Simulation summary

Compound & Space group & Case & Theory & Remark & Result \\
\hline
ordered Hf1.5Zr0.5NbN3 & P3m1, #156 & - & optB88-vdW & doubtful: it includes the strain energy of another functional's geometry & energy of formation -1.8 eV/atom \\
NaSr2O6Br & Fm-3m & - & PBE & doubtful: it includes the strain energy of another functional's geometry & energy of formation -1.3 eV/atom \\
Cl1 N1 Ti2 & P-6m2, #187 & - & PET-OMAD-S (machine-learned potential) & - & shear modulus (Hill average) 109.0 GPa; Young's modulus (Hill average) 260.0 GPa; elastic constant C11 285.2 GPa; elastic constant C12 57.95 GPa; elastic constant C13 82.88 GPa; elastic constant C33 249.0 GPa \\
ordered MoS1.5Se0.5 & - & 2D form, biaxially strained in plane by -2.4% & HSE06@PBE & doubtful & ionization energy 6.0 eV \\